Simulation summary

r2SCAN+rVV10 gives a single layer of SnS-type PbGeSSe with Ge and Se in the upper sublayer and Pb and S in the lower sublayer (coherent polarization switching at fixed lattice, s = path length over all atoms) (remark: not checked against measurements) an energy relative to the start at s = 0.09 Å of 9.2 meV per 4-atom cell, an energy relative to the start at s = 0.17 Å of 27.5 meV per 4-atom cell, an energy relative to the start at s = 0.28 Å of 57.9 meV per 4-atom cell, an energy relative to the start at s = 0.37 Å of 77.2 meV per 4-atom cell, an energy relative to the start at s = 0.47 Å of 86.1 meV per 4-atom cell and an energy relative to the start at s = 0.61 Å of 70.8 meV per 4-atom cell.